Task: estimate the PBEsol ΔSCF on HSE06 geometries result for the mean line of the regular Ga atoms inside the amorphous InGaZnO4 in a stack of bilayer model 2 of a-SiO2 on top of a-InGaZnO4 (remark: one small model of the interface).
Answer: difference of the Ga 2p binding energy from that of gaseous GaCl3 (the solid's counted from the valence band maximum of amorphous InGaZnO4, and the gas's from the vacuum level) -10.15 eV

Q: What does r2SCAN+rVV10 give for the etch reaction CaF2(s) + CH3COOH(g) → CaF(CH3COO)(g) + HF(g) of bulk solid CaF2 in Fm-3m?
A: The overall reaction energy per atom removed is 4.20 eV.

Q: What does PBEsol (partly with r2SCAN force constants) + T-matrix and Boltzmann transport give for W_Si in 4H-silicon carbide (4H, Si(k) site, q = +2, defect concentration 1×10²⁰ cm⁻³, free-carrier scattering neglected) (remark: the same calculation in r2SCAN missed its lab check on dopants that give free carriers; the defect's scattering is probably a little low; from a small supercell, whose images affect the defect strongly)?
A: The mean phonon-defect scattering rate from the force-constant change alone (2 THz) is 0.25 ns⁻¹, the mean phonon-defect scattering rate from the force-constant change alone (3 THz) is 1.3 ns⁻¹, the mean phonon-defect scattering rate from the force-constant change alone (4 THz) is 4.3 ns⁻¹, the mean phonon-defect scattering rate from the force-constant change alone (6 THz) is 26 ns⁻¹, the mean phonon-defect scattering rate from the force-constant change alone (8 THz) is 66 ns⁻¹ and the mean phonon-defect scattering rate from the force-constant change alone (12 THz) is 47 ns⁻¹.

Task: estimate the LAK on r2SCAN geometries result for an O atom (bonded to 1 Ga and 3 Zn; 2.94 Å from the defect) at an O vacancy holding one H (charge +1; as H on metal; the missing O was bonded to 1 In, 1 Ga and 1 Zn; nearest metals Zn at 1.8 Å, In at 2.0 Å, Ga at 2.8 Å, Zn at 3.0 Å and Zn at 3.3 Å) in low-density a-InGaZnO4 (ρ = 5.24 g/cm³) (remark: such values missed their lab check; a learned potential made the glass; the structure isn't a minimum in HSE06).
Answer: quadrupole coupling C_Q of ¹⁷O 2.89 MHz

Task: estimate the DFT-r2SCAN result for a H_i-Si_Hf pair in monoclinic hafnia in P21/c, #14 (charge +1, C1 symmetry, local vibrational mode: the 5th highest of 6, mainly a stretch of O-Si) (remark: its lab check passed, but had no case like this; may lie within the host's longitudinal optical band).
Answer: harmonic wavenumber 865 cm-1, harmonic wavenumber (³⁰Si in place of ²⁸Si at the defect's Si) 854 cm-1 and harmonic wavenumber (¹⁸O in place of ¹⁶O at an O 1.66 Å from the defect's Si) 846 cm-1

Task: estimate the RPBE result for H atom adsorbed on the clean Ru(10-10) surface (areal density of adsorbates: 1.09 nm⁻²) (remark: the same calculation in r2SCAN+rVV10 missed its lab check).
Answer: adsorption energy (negative if bound) -2.71 eV and adsorption energy (against half a free H2 molecule) -0.42 eV

Task: estimate the r2SCAN + T-matrix and Boltzmann transport result for Cl on P's site in zinc-blende GaP in F-43m (charge +2, no free-carrier scattering, 1e20 defects/cm³) (remark: this method missed its lab check on dopants that give free carriers).
Answer: lattice thermal conductivity at 300 K (with only the defect's mass change) 103 W/(m K)

Q: What does HSE06-D3(BJ)//r2SCAN+rVV10 with a ωB97M-V cluster correction give for the etch step (*Si)GeCl3 + Cl(g) → *Si• + GeCl4(g) (Cl• breaking the last Ge-Si back bond, from the Ge side) on H-terminated Si(111) with one H per top-layer Si atom (surface area of 1.15 nm² per cell) (remark: r2SCAN+rVV10 missed its lab check on barriers; semilocal DFT tends to lower or remove radicals' barriers; the saddle covers only a later part of the step; without the halogen atom's spin-orbit coupling)?
A: The transition-state energy (relative to the separated reactants) is -0.32 eV.

Task: estimate the optB88-vdW//rev-vdW-DF2 result for the reaction Ru(acac)2(CO)2(g) + 1/2 Si2H6(g) → RuSi(s) + 2 CH3CHO(g) + 2 C2H4(g) + 4 CO(g) + 1/2 H2(g) (acac: acetylacetonate) (remark: this method missed its lab check, putting depositions too far uphill).
Answer: electronic reaction energy 5.14 eV, reaction free energy with each gas at 1 bar (200 °C) -0.54 eV, reaction free energy with each gas at 1 bar (300 °C) -1.63 eV and reaction free energy with each gas at 1 bar (400 °C) -2.70 eV

Q: What does DFT-r2SCAN give for H_i in W(001)/o-Hf0.5Zr0.5O2/W(001) (at interface 2, 1.5 Å away from the last atomic plane of the electrode, 7.5×10¹³ cm⁻²) (remark: one site in one model)?
A: The number of Bader electrons that the electrode gains from the defect is -0.41, the length of the H atom's shortest bond, to W is 1.81 Å and the Bader charge of the H atom is -0.59 e.

Q: What does ωB97X-D3(BJ) give for gaseous AlMe3(OH2)⁻ (doublet, anion of: aquatrimethylaluminium) (remark: more diffuse functions might bind the anion more)?
A: The Hirshfeld charge on the Al atom is 0.07 e, the least positive Hirshfeld charge on one methyl ligand is -0.34 e, the most positive Hirshfeld charge on one methyl ligand is -0.32 e, the Hirshfeld charge on the aqua ligand is -0.07 e, the Hirshfeld spin population on the Al atom is 0.44 and the lowest Hirshfeld spin population on one methyl ligand is 0.03.

Q: What does DFT-r2SCAN give for an O atom (bonded to 3 In and 1 Zn; 3.86 Å from the defect) at interstitial H (charge -1; as a hydroxyl; nearest metals Zn at 2.2 Å, In at 2.4 Å, In at 2.6 Å, In at 2.7 Å and Ga at 3.0 Å) in amorphous In-Ga-Zn oxide (In:Ga:Zn = 3:1:2) (remark: not checked against measurements; a learned potential made the glass; metals trap two of the electrons, and in HSE06 such forms are almost never as stable as charge +1; without the cell's charged background, about 0.2 eV higher per unit of positive charge; with the core hole its sign may differ)?
A: The initial-state O 1s binding-energy shift (relative to its element's mean in the defect-free film) is 0.04 eV and the initial-state O 1s binding-energy shift (relative to the same atom without the defect) is -0.08 eV.

Q: What does transition-state theory on rev-vdW-DF2//r2SCAN+rVV10 give for bis(ethylcyclopentadienyl)ruthenium adsorbed on a full inhibitor layer of ethanol (bound by EtOH → C2H5O* + ½ H2; 6.7 per nm²) on clean W(110) (lateral cell area 1.48 nm², under 10 Pa of gas) (remark: not checked against measurements; with estimated vibrations)?
A: The log10 of the equilibrium fractional coverage by the intact molecule, ignoring reactions (250 °C) is -9.7.

Q: What does r2SCAN+rVV10//rev-vdW-DF2 give for OH adsorbed on the Mo(110) surface at an ethylbenzene precoverage of 1.7 nm⁻² (1.75 nm² cell, PhEt: ethylbenzene) (remark: the same calculation in rev-vdW-DF2 missed its lab check on clean surfaces; the search may have missed a lower arrangement of the layer)?
A: The formation energy (against H2O(g) and H2(g)) is -1.36 eV.

Q: What does r2SCAN+rVV10 give for a regular Si-O bond near the interface of HfO2/SiO2 on Si(001) (1.7 Å into the amorphous SiO2 from interface 1, the upper (001) face of Si against SiO2, total charge 0, reaction: among the atoms of Si-O + H2O, a step that breaks Hf-O and O-H and forms O-H and Si-O) (remark: one path at one site in one model; a more direct path may be much lower; not checked against measurements)?
A: The energy of the transition state relative to the neutral site alone and H2O in the gas is 1.16 eV.

Task: estimate the r2SCAN+rVV10 result for vacancy-compensated Mg-doped Hf0.5Zr0.5O2 (monoclinic, P21/c) with 3.12% Mg on cation sites and 1.56% vacancies on O sites (Zr16Hf15MgO63 SQS supercell, one configuration, matched to the polar phase's (001) plane at +3% biaxial strain, own lowest-energy orientation).
Answer: mean Bader charge of Mg 1.77 e, mean Bader charge of Hf 2.72 e, mean Bader charge of Zr 2.68 e and mean Bader charge of O -1.36 e

Task: estimate the transition-state theory on rev-vdW-DF2//r2SCAN+rVV10 (no better than guessing on published processes) result for the initial uptake of tricarbonyl(trimethylenemethane)ruthenium after the inhibitor bis(dimethylamino)dimethylsilane (100 Pa; a layer with a one-molecule gap in each cell wherever it stays, which leaves SiOCH with none) on TiN(111), with a full layer of O in the places of the next N, and H on one O in three versus methylated amorphous SiO2 (a model of SiOCH), with 2.8 Si-CH3 and 1.4 OH per nm² (10 Pa precursor partial pressure) (remark: this method missed its lab check on sticking probabilities; first steps on ideal surfaces, not a film's selectivity; one patch of a glass that a learned potential made; the limits are for a further step that takes 1 s or no time; the slab may have a lower form; this approach missed its lab check on selectivity; uptake on SiOCH may be too low; uptake on oxidised TiN is rough).
Answer: lower limit of log10 of the uptake rate on oxidised TiN over that on SiOCH (250 °C) -4.5, lower limit of log10 of the uptake rate on oxidised TiN over that on SiOCH (350 °C) -5.5, upper limit of log10 of the uptake rate on oxidised TiN over that on SiOCH (250 °C) -2.1 and upper limit of log10 of the uptake rate on oxidised TiN over that on SiOCH (350 °C) 0.8

Task: estimate the RPBE//rev-vdW-DF2 result for the decomposition of surface-bound CH3OH to surface-bound CH3O and hydrogen adatom on Ni(111).
Answer: activation barrier from the adsorbed reactant 1.06 eV and energy of the transition state relative to the gas-phase reactant 1.06 eV

Task: estimate the transition-state theory on r2SCAN+rVV10 result for the reaction [C4H7O]* + Mo(NtBu)2(NMe2)2 → NMe2* + [C4H7O]Mo(NtBu)2(NMe2)* (Mo(NtBu)2(NMe2)2 = bis(tert-butylimido)bis(dimethylamido)molybdenum) at a full inhibitor layer of butanal (bound by butanal → C4H7O* + ½ H2; 5.6 per nm²), less one molecule per cell, on pristine TiN(100) (lateral cell area 1.78 nm², under 10 Pa of gas) (remark: not checked against measurements; a product has no bond to the surface, and might desorb; an unconfirmed saddle; other bonds change too; with estimated vibrations).
Answer: log10 of the net rate per site in s⁻¹, ignoring competing reactions (150 °C) -22.4, log10 of the net rate per site in s⁻¹, ignoring competing reactions (250 °C) -19.5 and log10 of the net rate per site in s⁻¹, ignoring competing reactions (350 °C) -17.8

Q: What does DFT-r2SCAN give for an O atom (bonded to 2 In and 1 Ga; 2.68 Å from the defect) at interstitial H (charge +1; as a hydroxyl; nearest metals In at 2.5 Å, Ga at 2.6 Å, In at 2.7 Å, In at 2.7 Å and In at 2.8 Å) in amorphous 3:1:1 indium-gallium-zinc oxide (remark: not checked against measurements; a learned potential made the glass; without the cell's charged background, about 0.2 eV higher per unit of positive charge; with the core hole its sign may differ)?
A: The initial-state O 1s binding-energy shift (relative to its element's mean in the defect-free film) is -0.01 eV and the initial-state O 1s binding-energy shift (relative to the same atom without the defect) is 0.06 eV.

Q: What does DFT (LDA) give for anatase TiO2:B (2 B replacing Ti, 1 O vacancy, 8-formula-unit cell) (most stable configuration found, fully relaxed cell, P1 symmetry, ideal anatase axes with a ≤ b) (remark: not checked against measurements; the anatase cell is probably only metastable)?
A: The lattice constant a is 3.682 Å, the lattice constant b is 3.786 Å, the lattice constant c is 9.403 Å, the volume per formula unit is 32.74 Å³ and the largest deviation of a cell angle from 90° is 2.7 degrees.

Task: estimate the a collision-limit estimate on PBE0-D3(BJ) with Lindemann falloff result for the gas-phase reaction CH3C(CH3)NC(CH3)O → CH3C(CH3)NCO + CH3 (remark: not checked against measurements).
Answer: log10 of an upper bound on the rate constant in s⁻¹ (300 °C, in 100 Pa of N2) -7.2

Task: estimate the r2SCAN+rVV10 with spin–orbit coupling result for free-standing monolayer 2H-WSe2 (remark: such values missed their lab check).
Answer: valence band maximum relative to the vacuum level -5.09 eV

Q: What does harmonic transition-state theory on r2SCAN+rVV10//rev-vdW-DF2 give for the reaction SiBr2Cl* → SiBrCl* + Br* on Si-terminated ZrSi2(021) (axes c < a < b) (remark: the same calculation in rev-vdW-DF2 missed its lab check on barriers)?
A: The log10 of the forward rate constant in s⁻¹ (200 °C) is 9.6, the log10 of the forward rate constant in s⁻¹ (300 °C) is 10.1, the log10 of the forward rate constant in s⁻¹ (400 °C) is 10.4 and the log10 of the backward rate constant in s⁻¹ (300 °C, per site at unit coverages) is 2.3.

Task: estimate the B3LYP-D4/C-PCM with no outer waters result for [Ni(C2H5O7P2)(H2O)4]⁻ in aqueous solution (octahedral, triplet, ligand bound by 2 phosphoryl O, protonated at alcohol O and phosphoryl O; ligand, in any protonation state: 1-hydroxyethane-1,1-diphosphonate).
Answer: highest harmonic wavenumber 3829 cm-1

Q: What does r2SCAN+rVV10 give for the reaction P-O + H2O → P-OH + H-O of one molecule with one P-O bond in borophosphosilicate glass with three B and two P to 14 Si (modelled as Si28B6P4O75) (at one 1.56 Å bond picked as typical, with the attacked P bonded to 4 O, and the leaving O to 1 P and 1 Si at an angle of 151° to the bond) (remark: this method missed its lab check on reaction energies; the glass is a bond-switching model)?
A: The reaction energy (from the free gas and the empty glass, negative if favourable) is -0.57 eV.

Task: estimate the DFT-PBEsol result for trigonal silica in P3121, #152 (alpha-quartz form, [2-1-10] tensile test, cell otherwise relaxed) (remark: the same calculation in r2SCAN missed its lab check; in r2SCAN an instability sets in before the peak; the crystal gives way abruptly).
Answer: ideal tensile strength (first peak of the true stress) 45.2 GPa

Q: What does DFT-r2SCAN give for an O atom (bonded to 1 Ga and 3 Zn; 2.91 Å from the defect) at interstitial H (charge -1; as a hydroxyl; nearest metals Zn at 2.3 Å, Ga at 2.5 Å, Ga at 2.5 Å, Zn at 2.6 Å and Zn at 2.8 Å) in amorphous In-Ga-Zn oxide (In:Ga:Zn = 2:1:2) (remark: such values missed their lab check; a learned potential made the glass; metals trap two of the electrons, and in HSE06 such forms are almost never as stable as charge +1)?
A: The quadrupole coupling C_Q of ¹⁷O is -2.59 MHz and the field-gradient asymmetry η is 0.77.

Task: estimate the optB88-vdW//rev-vdW-DF2 result for CH3CHCHC(CH3)O/CoSi2(111) (Si-terminated) (remark: the same calculation in rev-vdW-DF2 missed its lab check on binding energies).
Answer: harmonic free energy of adsorption at 10 Pa (200 °C) -0.09 eV, harmonic free energy of adsorption at 10 Pa (300 °C) 0.22 eV and harmonic free energy of adsorption at 10 Pa (400 °C) 0.53 eV

Q: What does rev-vdW-DF2 give for CH3N(CH)CH3 adsorbed on Ni-terminated δ-Ni2Si(100) (axes b < a < c)?
A: The net Bader charge on the adsorbate is 0.11 e, the work function change on adsorption (one adsorbate per 1.05 nm²) is -1.41 eV and the highest harmonic wavenumber of the adsorbate is 3059 cm-1.

Q: What does ωB97X-D3(BJ) give for gaseous MoCpMe2 (name: (cyclopentadienyl)dimethylmolybdenum) (remark: a ground state's spin is unsure)?
A: The shortest Mo-C distance (center to ligand) is 2.151 Å, the longest Mo-C distance (center to ligand) is 2.394 Å, the C-Mo-C angle is 92 degrees, the smallest C-Mo-Cp angle is 134 degrees and the largest C-Mo-Cp angle is 135 degrees.

Q: What does ωB97M-V//ωB97X-D3(BJ) give for BCl⁻ formation from gaseous BCl(AsH3) by electron-induced dipolar dissociation with loss of AsH3⁺ (remark: not checked against measurements; the neutral has a lower form)?
A: The thermochemical threshold energy at 0 K is 9.87 eV.